boron subarsenide in Cmcm by the RPA on formation and cohesion (on r2SCAN's orbitals) → cohesive energy E_coh from ACFDT-RPA 5.40 eV per atom
Ti2TaCN2 in Immm by the RPA on formation and cohesion (on r2SCAN's orbitals) → cohesive energy E_coh from ACFDT-RPA 7.00 eV per atom
CaB2C2 in P4/mbm by the RPA on formation and cohesion (on r2SCAN's orbitals) → cohesive energy E_coh from ACFDT-RPA 5.78 eV per atom, E_f (RPA) -0.39 eV per atom